Computed values

HSE06 hybrid DFT run on Sr3Al2As4 (C2/m) (remark: doubtful: it includes the strain energy of another functional's geometry) finished: formation energy per atom = -1.1 eV per atom
r2SCAN+rVV10 run on Ag2Cu3NiSn2 (Pm), Vac_Ag⁰ (next to 2 Ag, 4 Cu, 2 Ni and 4 Sn), relative to the pure elements, supercell of 32 atoms finished: formation enthalpy = 0.3 eV
r2SCAN+D3(BJ)-ATM run on titanium monoselenide (P-6m2), S_Se, 1/18 substitution finished: density of states N(E) averaged over approximately E_F ± 0.4 eV = 0.308 states/eV per atom
HSE06 hybrid DFT run on SrLa2Sn2 (P4/mbm), (100) slab, 13.5 Å slab finished: density of states N(E) averaged over approximately E_F ± 0.2 eV = 0.454 states/eV per atom
GGA-PBEsol run on Ga3AlN4 (I-42m), neutral N vacancy, 32-atom cell (remark: doubtful) finished: net spin magnetisation per cell = 0.086 Bohr magnetons, max. atomic spin moment m_s = 0.006 Bohr magnetons
r2SCAN meta-GGA run on CrCoP (Pnma), (010) slab, 5.2 Å slab (remark: doubtful: it includes the strain energy of another functional's geometry) finished: surface formation energy = 2.2 J/m²
r2SCAN meta-GGA run on HfMn4In (F-43m), neutral In-on-Hf antisite, 24-atom cell, from the pure elements (remark: doubtful) finished: formation enthalpy = 0.7 eV
HISS run on CoCu6Al (R-3m), (11-20) surface, 8.0 Å film finished: net magnetization = 0.2 μB/atom
GGA-PBEsol run on VSnS4 (P2_1/c), (001) slab, 6.2 Å slab finished: max. atomic spin moment m_s = 0.839 Bohr magnetons
TM run on CoZnSn (Ama2), (100) slab, 10.3 Å slab finished: vacuum work function = 4.5 eV
GGA-PBEsol run on Ba5Sr2, (11-20) slab, thickness ≈ 10 Å, indexed as {110} in the underlying cubic cell, La substituted for the outermost Ba finished: mean nearest-neighbour distance = 3.521 Å, vertical height h between the lowest and highest atoms = 6.243 Å, nearest-neighbour separation between a substitutional atom and the host film = 3.490 Å
r2SCAN meta-GGA run on ScHfPd4Ga2 (P-6m2), neutral Ga vacancy, 32-atom cell finished: density of states N(E) averaged over approximately E_F ± 0.4 eV = 0.511 states/eV per atom
r2SCAN meta-GGA run on CaH2PbO2Br2 (Cm), S substituting for O (3-fold site), 1 in 8 finished: substitutional energy = 3.0 eV
PET-OMat-S (machine-learned potential) run on r-TiAl2, Sb_Ti, 1/8 substitution finished: substitutional energy = 2.6 eV
HSE06 hybrid DFT run on Y2NiZn (Fm-3m), Co_Ni, 1/8 substitution finished: substitutional energy = 1.0 eV
r2SCAN meta-GGA run on Sc8C2N2Se3S (C2/m) finished: mass per unit volume = 4.515 g/cm^3, mean nearest-neighbour distance = 2.415 Å, lattice parameter a = 11.98 Å, unit-cell edge length b = 6.926 Å, c = 7.237 Å, conventional-cell β = 123.5 °
SevenNet-l3i5 (machine-learned potential) run on In4AlAs4Sb (I-4m2), Cd_Al, 1/5 substitution finished: substitutional energy = 0.4 eV
WC run on CaFe2SiP (I4mm), (100) slab, 5.8 Å slab (remark: doubtful: it includes the strain energy of another functional's geometry) finished: surface formation energy = 2.1 J/m²
r2SCAN meta-GGA run on Mg2Pt (I4/mcm), (101) slab, 14.7 Å slab (remark: doubtful) finished: density of states N(E) averaged over approximately E_F ± 0.2 eV = 0.344 states/eV per atom
GGA-PBEsol run on V2Al3 (C2/m) finished: density of states N(E) averaged over approximately E_F ± 0.4 eV = 0.495 states/eV per atom
r2SCAN meta-GGA run on TaW6Mo (Cmmm), Vac_W⁰ (site 2 of 3), relative to the pure elements, supercell of 32 atoms finished: formation enthalpy = 3.7 eV
GGA-PBEsol run on Sc3InS6 (R3), Sb_S (site 2 of 2), 1/24 substitution finished: calculated maximum bandgap in the neighbourhood of the Fermi energy = 0.259 eV, calculated HOMO-LUMO energy gap ΔE_HL = 0.259 eV
r2SCAN meta-GGA run on Sc15Mo3N16F2 (P1), long dopant–dopant distance finished: lattice parameter a = 7.045 Å, unit-cell edge length b = 7.075 Å, c = 8.970 Å, closest separation of the F atom pair = 5.428 Å
OFR2 run on Co3Cu (P4/mmm) finished: net magnetization = 1.3 μB/atom
DFT-LDA run on KIn2ClBr2 (I4/mmm), Ca_K, 1/5 substitution finished: calculated maximum bandgap in the neighbourhood of the Fermi energy = 1.748 eV, calculated HOMO-LUMO energy gap ΔE_HL = 0.000 eV
r2SCAN meta-GGA run on Al7As2Sb5 (R3m) finished: lattice parameter a = 4.268 Å, c = 73.28 Å
HSE06 hybrid DFT run on Rb2TiCl4Br2 (I4/mmm), (100) slab, 10.7 Å slab finished: calculated energy band gap = 3.2 eV
HSE06 hybrid DFT run on MgAu2O4 (C2/c) finished: calculated maximum bandgap in the neighbourhood of the Fermi energy = 2.952 eV, calculated HOMO-LUMO energy gap ΔE_HL = 2.952 eV
HSE06 hybrid DFT run on Mg3Pd4Al2 (P-3m1) finished: density of states N(E) averaged over approximately E_F ± 0.2 eV = 0.303 states/eV per atom
HSEsol run on Rh3Cu7 (C2/m), (100) surface, 12.9 Å film (remark: doubtful: it includes the strain energy of another functional's geometry) finished: surface formation energy = 2.3 J/m²
r2SCAN+rVV10 run on RuCu3Al8 (Pm-3m), Cd_Al, 1/32 substitution finished: density of states N(E) averaged over approximately E_F ± 0.4 eV = 0.363 states/eV per atom
HISS run on chromium(II) bromide (P4_2/mnm), (001) slab, 3.7 Å slab finished: EA = 3.7 eV